First-principles data

Compound	Case	Method	Remark	Result
interstitial H in amorphous In-Ga-Zn oxide (In:Ga:Zn = 1:4:1)	charge +1, as a hydroxyl whose O is bonded to Ga at 1.85 Å, In at 2.22 Å, with the next O 2.33 Å from H	DFT-r2SCAN	a learned potential made the glass; this method's wavenumbers just missed their lab check	harmonic ν(O-H) 3692 cm-1; O-H bond length 0.969 Å; Bader charge of H 0.61 e
amorphous ternary oxide containing gallium and zinc in a mole ratio of 5 to 1	O atom (bonded to 2 Ga and 1 Zn; 2.82 Å from the defect) at an O vacancy holding two H (charge 0; as two H on metals; the missing O was bonded to 3 Ga; nearest metals Ga at 1.6 Å, Ga at 2.0 Å, Ga at 2.1 Å, Ga at 3.5 Å and Ga at 3.5 Å)	HSE06 on r²SCAN geometries	such values missed their lab check; a learned potential made the glass	C_Q (e²qQ/h) of ¹⁷O 2.96 MHz